DFT results

## BaCu4As2 (Cmmm), +2.4% biaxial strain in the (100) plane
HSE12s+SOC results
remark: doubtful
strain energy E<sub>s</sub>: 8.797 meV/atom

## La<sub>3</sub>YS<sub>6</sub> (lanthanum yttrium sulfide) (No. 156), -1% (11-20) biaxial strain
GAM results
strain energy E<sub>s</sub>: 1.335 meV/atom
average of the two in-plane principal stresses (tension taken as positive): -0.584 GPa

## InAl<sub>5</sub>N<sub>4</sub>As<sub>2</sub> (No. 146), +2.4% (0001) biaxial strain
LDA results
strain energy E<sub>s</sub>: 13.79 meV/atom
average of the two in-plane principal stresses (tension taken as positive): 5.789 GPa

## rutile PbO<sub>2</sub>, +0.5% (110) biaxial strain
GGA-PBEsol results
strain energy E<sub>s</sub>: 0.789 meV/atom
average of the two in-plane principal stresses (tension taken as positive): 1.760 GPa

## FeNi<sub>3</sub>Al<sub>4</sub> intermetallic (No. 123), +1.2% (100) biaxial strain
EAM (force field) results
strain energy E<sub>s</sub>: 0.609 meV/atom
average of the two in-plane principal stresses (tension taken as positive): 0.588 GPa

## wurtzite CdS, under uniaxial strain of +2% in the [11-20] direction
Stillinger-Weber (force field) results
strain energy E<sub>s</sub>: 3.154 meV/atom
uniaxial tensile stress (negative in compression): 2.019 GPa

## CsK<sub>2</sub>Sb (cesium potassium antimonide) (No. 225), -3% (001) biaxial strain
AM05 results
strain energy E<sub>s</sub>: 5.112 meV/atom
average of the two in-plane principal stresses (tension taken as positive): -0.679 GPa

## CdZnS<sub>2</sub> (cadmium zinc sulfide) (No. 115), under uniaxial strain of +1.6% in the [001] direction
r²SCAN results
strain energy E<sub>s</sub>: 0.752 meV/atom
uniaxial tensile stress (negative in compression): 0.730 GPa

## W2IrNi (Pmm2), +3% uniaxial strain along [100]
HSE06 results
remark: doubtful
strain energy E<sub>s</sub>: 17.24 meV/atom

## ScInN2 (P-4m2), -0.75% uniaxial strain along [001]
r²SCAN results
strain energy E<sub>s</sub>: 0.214 meV/atom
uniaxial tensile stress (negative in compression): -0.537 GPa

## wurtzite MgTe, -3% [11-20] uniaxial strain, lateral dimensions fixed
LAK results
strain energy E<sub>s</sub>: 5.872 meV/atom
uniaxial tensile stress (negative in compression): -1.839 GPa

## In<sub>3</sub>AlSb<sub>3</sub>As (No. 8), under uniaxial strain of -1% in the [100] direction
GGA-PBEsol results
strain energy E<sub>s</sub>: 0.591 meV/atom
uniaxial tensile stress (negative in compression): -0.600 GPa

## InGaSe<sub>2</sub>Te (No. 8), -1.5% (001) biaxial strain
rVV10 results
strain energy E<sub>s</sub>: 3.807 meV/atom
average of the two in-plane principal stresses (tension taken as positive): -1.433 GPa

## AlBP<sub>2</sub> (No. 115), -0.5% (001) biaxial strain
MS2 results
strain energy E<sub>s</sub>: 0.595 meV/atom
average of the two in-plane principal stresses (tension taken as positive): -1.157 GPa

## AlInO₆W (P312, no. 149), +2% biaxial strain in the (10-10) plane
PET-OMat-S (machine-learned potential) results
strain energy E<sub>s</sub>: 9.772 meV/atom
average of the two in-plane principal stresses (tension taken as positive): 7.045 GPa

## BiGaO<sub>3</sub> (bismuth gallium oxide) (No. 8), +2% (001) biaxial strain
AM05 results
strain energy E<sub>s</sub>: 6.159 meV/atom
average of the two in-plane principal stresses (tension taken as positive): 3.804 GPa